Computed values

crystal; space group; case; theory; result
In5As2Sb3; R-3m; (11-20) surface, 8.2 Å film; GGA-PBEsol; work function 4.56 eV
monoclinic HfMoPt4Si6; Pm, monoclinic; neutral Vac_Pt (site 1 of 4), 24-atom cell; r²SCAN; "mean outward shift of the defect site's first shell of neighbours 0.003 Å; largest shift of a host atom 0.113 Å"